DFT results

Within PBEsol+DMFT at 600 K with U = 9 eV, paramagnetic, scheelite-type TbCrO$_4$ (u: 9.0, double counting: following, kelvin: 600) (remark: 4f levels left out; 4f moments left out) is found to have an energy gap from paramagnetic DMFT of 0.0 eV, a maximum persistent local moment μ$_{loc}$ (one Cartesian component, paramagnetic DMFT) of 1.0 μ_B and a largest equal-time local moment ⟨m_z²⟩^(1/2) from dynamical mean-field theory (DMFT) of 1.80 μ_B.